Task: estimate the r2SCAN+rVV10 result for the Ca3SbP (310) surface in Pm-3m (remark: perhaps lowered by a distortion).
Answer: surface energy per unit area 0.61 J/m^2

Task: estimate the r2SCAN+rVV10 result for the (101) surface of ZnSiSb2 in I-42d.
Answer: surface energy per unit area 0.71 J/m^2

Task: estimate the r²SCAN result for the V5Mn4Os (215) surface in P4/mmm.
Answer: surface energy per unit area 2.61 J/m^2

Q: What does r²SCAN give for the D03 Fe3Ga (311) surface?
A: The surface energy per unit area is 1.92 J/m^2.

Task: estimate the r²SCAN result for the NdMg2RuO6 (011) surface in Pc (remark: may be polar).
Answer: surface energy per unit area 1.50 J/m^2

Task: estimate the r²SCAN result for the L21 Fe2TiAl (311) surface.
Answer: surface energy per unit area 2.19 J/m^2

Q: What does r2SCAN+rVV10 give for the (001) surface of beta-V2O5 in P21/m?
A: The surface energy per unit area is 0.20 J/m^2.

Q: What does r²SCAN give for the Fe13Ge2 (100) surface in P-1?
A: The surface energy per unit area is 2.11 J/m^2.

Q: What does r²SCAN give for the Rb2Au5In3 (011) surface in C2/m?
A: The surface energy per unit area is 0.42 J/m^2.

Q: What does r²SCAN give for the (10-10) surface of W2Mn3Si in P63/mmc?
A: The surface energy per unit area is 2.51 J/m^2.

Q: What does r²SCAN give for the LN-type ZnSnO3 (10-14) surface (remark: may be polar)?
A: The surface energy per unit area is 1.72 J/m^2.

Task: estimate the r²SCAN result for the CoAs2O6 (10-11) surface in P-31m.
Answer: surface energy per unit area 1.03 J/m^2

Q: What does r²SCAN give for the Sc3Sn (10-10) surface in P6_3/mmc?
A: The surface energy per unit area is 1.17 J/m^2.

Q: What does r²SCAN give for the CaLu2O4 (201) surface in Pnma (remark: may be polar)?
A: The surface energy per unit area is 1.38 J/m^2.

Q: What does r²SCAN give for the trigonal Ti2C (0001) surface in R-3m?
A: The surface energy per unit area is 1.97 J/m^2.

Task: estimate the r²SCAN result for the (100) surface of Gd2CdSe4 in Fd-3m (remark: may be polar).
Answer: surface energy per unit area 0.62 J/m^2

Task: estimate the r²SCAN result for the Ca2Zn7Al (112) surface in P-4m2.
Answer: surface energy per unit area 0.91 J/m^2

Q: What does r²SCAN give for the PbMgO3 (01-15) surface in R-3?
A: The surface energy per unit area is 1.15 J/m^2.

Task: estimate the r²SCAN result for the Pt5InSi (111) surface in P4/mmm.
Answer: surface energy per unit area 1.71 J/m^2

Task: estimate the r2SCAN+rVV10 result for the InGaS3 (010) surface in Cmc2_1.
Answer: surface energy per unit area 0.14 J/m^2

Task: estimate the r2SCAN+rVV10 result for the Tl3S2 (320) surface in P2_1/m.
Answer: surface energy per unit area 0.30 J/m^2

Q: What does r2SCAN+rVV10 give for the Zn2GeSiP4 (110) surface in I-4?
A: The surface energy per unit area is 1.09 J/m^2.

Task: estimate the r²SCAN result for the ZrRhSn (11-22) surface in P-62c (terminated at a different atomic plane).
Answer: surface energy per unit area 1.49 J/m^2

Task: estimate the r²SCAN result for the Rb2VO3 (111) surface in Cmcm.
Answer: surface energy per unit area 0.36 J/m^2

Q: What does r²SCAN give for the Ca3N2 (20-1) surface in C2/m?
A: The surface energy per unit area is 0.55 J/m^2.

Q: What does r²SCAN give for the (10-13) surface of CaCuP in P63/mmc?
A: The surface energy per unit area is 1.10 J/m^2.

Q: What does r²SCAN give for the YNi5Ga7 (010) surface in Imm2 (treated as non-magnetic)?
A: The surface energy per unit area is 1.38 J/m^2.

Q: What does r2SCAN+rVV10 give for the Ca3TeO6 (010) surface in P2_1/c?
A: The surface energy per unit area is 1.54 J/m^2.

Task: estimate the r²SCAN result for the SrPd2In (0001) surface in P6_3/mmc.
Answer: surface energy per unit area 0.82 J/m^2

Q: What does r²SCAN give for the BeSiAsP (22-3) surface in Cc?
A: The surface energy per unit area is 1.14 J/m^2.

Task: estimate the r2SCAN+U result for the MgFeCrO4 (110) surface in Imma.
Answer: surface energy per unit area 1.48 J/m^2

Task: estimate the r²SCAN result for the Li2CdGeS4 (110) surface in I-4.
Answer: surface energy per unit area 0.64 J/m^2